First-principles data

* Mg6GeO8 (Fm-3m, No. 225): r²SCAN+rVV10 atomic volume 9.8 Å³/atom
* LaCo4B (P6/mmm, No. 191): DFT (PBEsol) atomic volume 12.4 Å³/atom
* Ca2Rh2Al (Immm, No. 71): DFT (r2SCAN) magnetic moment 0.00 μ_B/atom
* Ca7Mg(O2)8 (P1), (01-1) surface: DFT (r2SCAN) surface energy per unit area 0.70 J m⁻²
* (101) YNiSn surface (Pnma, No. 62): RPBE energy of hydrogen adsorption with the revised Perdew–Burke–Ernzerhof (RPBE) functional -0.74 eV, energy of sulfur adsorption with the revised Perdew–Burke–Ernzerhof (RPBE) functional -2.517 eV, RPBE adsorption energy difference E_ads(H) − E_ads(S) 1.77 eV
* BiCo2O6 (P-31m, No. 162), neutral O vacancy (VO): DFT (r2SCAN) total magnetic moment difference (cell with one vacancy minus perfect cell) 3.19 μB
* (001) Pd7TlGe2 surface (I4/mmm, No. 139), slab: large: learned potential, on a structure that it relaxed and DFT didn't E_ads(H) from an ML potential on its own relaxed geometry without DFT relaxation -0.55 eV, CO adsorption energy E_ads by machine-learned force field (MLFF-optimised geometry, not re-optimised with DFT) -1.37 eV, MLIP adsorption energy of H relative to that of CO (MLIP-relaxed structure, no DFT relaxation) 0.83 eV
* RbBiCl4 (P2/c, No. 13): r²SCAN+rVV10 B_0 17 GPa
* (130) Ta3GeC surface (Cmcm, No. 63): RPBE energy of hydrogen adsorption with the revised Perdew–Burke–Ernzerhof (RPBE) functional -0.69 eV
* Zr5Ga3C (P63/mcm), (11-22) surface: DFT (r2SCAN) surface energy per unit area 1.85 J m⁻²
* HfCu4Au (F-43m, No. 216): DFT (r2SCAN) shear modulus 78 GPa, Young's modulus (Y) 204 GPa
* GdScO3 (Ibca): DFT (r2SCAN) formation energy from the elements -3.74 eV per atom